First-principles data

r²SCAN+rVV10 predicts that CuOF2 in C2/m, #12 has a mh* along a of 3.9 mₑ and a hole effective mass along the b axis of 17 mₑ.

r2SCAN gives Hf6MnFe5 in Immm, #71 a formation enthalpy of -0.11 eV/atom.

r2SCAN gives Nb6NiRh in Pm-3, #200 a volume of 16.7 Å³ per atom.

r2SCAN predicts that HfZr3Bi2As2 in P3m1 has an average Bader volume per Hf atom of 15.4 Å^3, an average Bader volume per Zr atom of 15.7 Å^3, an average Bader volume per Bi atom of 34.0 Å^3 and an average Bader volume per As atom of 26.5 Å^3.

r2SCAN predicts that Ca2CoB10 in Pbam, #55 has a shortest B–B distance of 1.68 Å, a Co–B nearest-neighbor distance of 2.07 Å and a Ca–B nearest-neighbor distance of 2.86 Å.

r2SCAN gives MnCo2GaN in P4/mmm, #123 a theoretical E_gap of 0.00 eV.

r2SCAN gives Tl2Ra3O6 in I4/mmm, #139 a Tl–O nearest-neighbor distance of 2.17 Å and a Ra–O nearest-neighbor distance of 2.64 Å.

r2SCAN predicts that the 99Ru Mössbauer spectrum of PrRuSi2 in P21/m, #11 has a Ru IS vs. Ru metal of -0.27 mm/s, a signed quadrupole coupling constant (QCC) of Ru of -0.24 mm/s, a principal EFG component Vzz at the Ru site of -3.16 ×10²¹ V/m² and an EFG asymmetry parameter η at the Ru site of 0.18.